r2SCAN+DMFT at 600 K with no U on the anions and a fixed double counting run on Co2Fe5S8 in P-42m, double counting: fixed, bands: r2scan, kelvin: 600, wavelength: 5000 finished: energy gap of the paramagnetic phase in the DMFT optical-response calculation = 0.0 eV, DMFT reflectance at 5000 nm = 85 %, DMFT-calculated linear absorption coefficient for 5000 nm light = 28.4 per μm, DMFT optical spectral weight below 0.5 eV relative to band theory = 74 %, α_sol (flat surface, DMFT) = 42 %, DMFT luminous transmittance of a 10 nm thick metallic film = 53 %
DFT-r2SCAN run on tetragonal Cd1 Cs2 O4 Ti1 in I-4 finished: net magnetization = 0.00 μB/atom
DFT-PBEsol run on cubic O1 Rh2 Sn1 Ti3 in Fd-3m finished: bulk elastic modulus = 195 GPa
DFT-r2SCAN run on orthorhombic O2 Zr3 in Amm2 finished: volume per atom = 15.1 Å³/atom
DFT-r2SCAN run on monoclinic S1 Se2 in P2_1/c finished: bulk elastic modulus = 11 GPa
r2SCAN+DMFT at 600 K with J = 1 eV and a fixed double counting, paramagnetic, with an assumed rate for phonons run on tetragonal Fe3 Ir3 Rh2 in P4/mmm, j: 1.0, double counting: fixed, bands: r2scan, kelvin: 600 finished: DMFT resistivity in the paramagnetic state at 600 K = 33 micro-ohm cm, thermopower S (DMFT, PM phase, 600 K) = 0.0 μV/K
HSE06+D3 run on tetragonal Mg1 Na2 Si1 in P4/nmm finished: theoretical minimum direct band gap = 0.94 eV, density = 2.12 g/cc, E_compound − E_competing phases = -19 meV per atom
first-order quasi-harmonic phonons in HSE06 (with r2SCAN's k-mesh correction) run on chalcopyrite MgSiAs2 in I-42d finished: HSE06 volume at 300 K including vibrational effects = 23.55 Å³/atom, HSE06 share of the thermal expansion from γ > 0 modes offset by γ < 0 modes at 300 K = 28 %, linear thermal expansion coefficient along the a axis at 300 K (HSE06) = 8.8 ppm/K, axial TEC (1/b)(db/dT) at 300 K from HSE06 = 8.8 ppm/K, thermal expansion coefficient along the c axis at 300 K (HSE06) = -4.2 ppm/K, lowest eigenvalue of the HSE06 thermal expansion tensor αij at T = 300 K = -4.2 ppm/K
r2SCAN+rVV10 run on trigonal Ge1 Se8 Sn3 in P-3m1 finished: volume per atom = 25.5 Å³/atom
an independent-particle absorption spectrum (r2SCAN, shifted to HSE06's gap) run on triclinic La1 Na1 P4 S12 Sn2 in P1, gap: HSE06, wavelength: 1550, thickness: 500 finished: theoretical energy of the absorption threshold above the fundamental gap = 0.25 eV, refractive index n (λ = 1550 nm) = 2.56, birefringence at a wavelength of 1550 nm = 0.086
DFT-r2SCAN run on orthorhombic Cu8 Ge1 S5 Te1 in Pmn2_1 finished: net magnetization = 0.00 μB/atom
r2SCAN+rVV10 with independent particles and HSE06's gap, at long wavelengths run on monoclinic B9 C30 Cu8 I16 Li8 N9 in P2, gap: HSE06, wavelength: 589, thickness: 500 finished: zero-frequency IPA refractive index n(0) = 2.54, zero-frequency birefringence at the independent-particle level = 0.927